Simulation summary

When Co7Mo (space group No. 187) is calculated with MACE-MPA-0 (machine-learned potential) (remark: without LO-TO splitting), the highest optical phonon frequency at Γ is 237 cm^-1.
When rhombohedral FeLaO3 is calculated with r²SCAN, the lattice parameter a is 5.611 Å, the unit cell dimension c is 13.44 Å, the ρ is 6.600 g cm⁻³, the mean distance to the closest neighbouring atom is 2.088 Å, the shortest La nearest-neighbour distance is 2.397 Å and the distance from lanthanum to the furthest atom in its first coordination sphere is 2.794 Å. Measurements on FeLaO3 (orthorhombic perovskite, Pbnm, Pnma) find a density of 6.705 g/cm³ (powder, XRD Rietveld refinement).
We ran r²SCAN on AlGa3N4 (space group No. 156) (-0.8% uniaxial strain along [0001]) and found that its directionally averaged hole effective mass (harmonic mean) is 0.696 m_e, its ΔE vs. the undeformed cell is 0.856 meV per atom and its σ_uniaxial (tensile > 0) is -2.898 GPa.
When CuCo9WTi (space group No. 160) (-0.75% uniaxial strain along [1-100]) is calculated with PET-OMat-S (machine-learned potential), the ΔE vs. the undeformed cell is 0.477 meV per atom and the σ_uniaxial (tensile > 0) is -1.783 GPa.
We ran BLYP on rutile NiF2 and found that its net magnetic moment μ is 0.00 μB per atom.
When Co8MoWTi2 (space group No. 156) (+5.4% shear strain between [0001] and [1-100]) is calculated with r²SCAN (remark: doubtful), the mean distance to the closest neighbouring atom is 2.422 Å, the shortest Co nearest-neighbour distance is 2.312 Å and the distance from cobalt to the furthest atom in its first coordination sphere is 2.420 Å.
When Ag4SeF2 (space group I4/mmm) is calculated with rev-vdW-DF2, the electron effective mass m* is 0.38 m_e.
We ran PBEsol on AlMn3Cr2 (space group No. 123) (-0.75% biaxial strain in the (100) plane) and found that its DOS within ~0.2 eV of EF is 0.693 states/eV per atom, its ΔE vs. the undeformed cell is 2.024 meV per atom and its mean in-plane stress (negative in compression) is -3.775 GPa.
We ran HSE06 on Al2Ga2ZnMgO8 (space group No. 44) (-1% biaxial strain in the (001) plane) and found that its lattice parameter a is 5.710 Å, its b lattice parameter is 5.789 Å, its unit cell dimension c is 8.328 Å, its ρ is 4.960 g cm⁻³, its mean distance to the closest neighbouring atom is 1.931 Å and its shortest Mg nearest-neighbour distance is 1.945 Å.
We ran PBEsol on Fe3Co4Ga (space group P4/mmm) and found that its average volume per atom is 11.1 Å3/atom.
We ran PBEsol on Mo2Ta (space group No. 194) and found that its DOS within ~0.4 eV of EF is 0.979 states/eV per atom, its Hill shear modulus is 57.68 GPa, its Hill Young's modulus EH is 160.5 GPa, its elastic stiffness constant C11 is 344.6 GPa, its elastic stiffness constant C12 is 194.0 GPa and its elastic stiffness constant C13 is 209.5 GPa.
We ran PBEsol on Cd2GeSiAs4 (space group No. 121) and found that its calculated energy band gap is 0.00 eV.
When SnVO2 (space group No. 166) is calculated with HISS, the calculated energy band gap is 0.00 eV.
When NbBaF6 (space group No. 225) is calculated with SOGGA, the average volume per atom is 23.3 Å3/atom.
We ran HSE06 on FeVAs2 (space group No. 26) (spins up-up-down-down) and found that its DOS within ~0.4 eV of EF is 0.289 states/eV per atom and its largest atomic spin magnetic moment is 2.596 μB.
We ran PBE0 on MoMgCa2O6 (space group No. 2) (on the lattice of Sr2MgMoO6) and found that its calculated smallest valence-to-conduction band gap at the same k-point is 4.376 eV and its optical transition energy (median) is 9.438 eV.
We ran MS-PBEl on AlCuIr (space group No. 74) and found that its DOS within ~0.2 eV of EF is 0.538 states/eV per atom.
When LaOsSbO6 (space group P312) is calculated with optPBE-vdW, the net magnetic moment μ is 0.22 μB per atom.
When Sn3SrBa2O9 (space group No. 123) is calculated with PBEsol, the calculated smallest valence-to-conduction band gap at the same k-point is 1.587 eV.
We ran r²SCAN on Ni2CaSb2 (space group No. 139) (remark: without LO-TO splitting) and found that its highest optical phonon frequency at Γ is 223 cm^-1.
We ran r²SCAN-L on AlMn (space group No. 221) (+0.5% biaxial strain in the (110) plane) and found that its DOS within ~0.2 eV of EF is 0.994 states/eV per atom, its average vF is 2.687 10⁵ m/s, its spin polarisation in the vicinity of the Fermi level is -77.51 %, its largest atomic spin magnetic moment is 1.993 μB, its ΔE vs. the undeformed cell is -2.233 meV per atom and its mean in-plane stress (negative in compression) is 1.175 GPa. In the lab, unstrained AlMn (τ, P4/mmm) shows an ordered moment of 1.94 μB (for Mn).
We ran PET-OMat-S (machine-learned potential) on HfNa2Cl4Br2 (space group No. 12) and found that its average volume per atom is 33.4 Å3/atom.
When SrNi2O6 (space group P-31m) is calculated with PBEsol, the heat of formation is -1.10 eV/atom.
We ran LDA on C6H18Cl4P2Si (space group No. 14) (at 2 GPa) and found that its calculated energy band gap is 4.21 eV.
We ran PET-MAD-S 1.6 (machine-learned potential) on SrBa3Po4 (space group No. 221) and found that its longitudinal wave velocity of the polycrystalline aggregate is 2.905 km s⁻¹, its transverse wave speed cT in a polycrystalline solid is 1.633 km s⁻¹ and its Debye temperature from elastic wave velocities is 152.9 K.
When Mn4NiC2As (space group P-6m2) (+1.6% biaxial strain in the (11-20) plane) is calculated with mBEEF, the net magnetic moment μ is 1.28 μB per atom.
When Fe5Ge7 (space group I4mm) is calculated with MACE-MPA-0 (machine-learned potential), the elastic stiffness constant C44 is 50.07 GPa, the Poisson's ratio νH in the Hill approximation is 0.264, the longitudinal wave velocity of the polycrystalline aggregate is 4.707 km s⁻¹, the transverse wave speed cT in a polycrystalline solid is 2.667 km s⁻¹ and the Debye temperature from elastic wave velocities is 362.0 K.
We ran LDA on UGeSe (space group No. 139) and found that its heat of formation is -0.75 eV/atom.
We ran r²SCAN on Cu2Tl2SiGeSe8 (space group C2) and found that its heat of formation is -0.35 eV/atom.
When Cu2KCsC4 (space group No. 123) is calculated with r²SCAN, the ρ is 2.784 g cm⁻³, the mean distance to the closest neighbouring atom is 1.908 Å, the lattice parameter a is 4.590 Å, the unit cell dimension c is 19.65 Å and the average Cs-site bond length (8 nearest neighbors) is 3.305 Å.
We ran HSE06 on BaC2 (space group No. 12) and found that its electron effective mass m* is 0.55 m_e.
When SnGeSe2 (space group No. 12) (+1% uniaxial strain along [0001]) is calculated with r²SCAN, the distance from tin to the furthest atom in its first coordination sphere is 2.985 Å and the ⟨ε⊥⟩ is -0.308 %.